According to RS-DDH, ordered Ag2AuTa0.5Nb0.5S4 (P-4m2, No. 115) (-1% biaxial strain in the (001) plane) has a calculated energy band gap of 2.6 eV.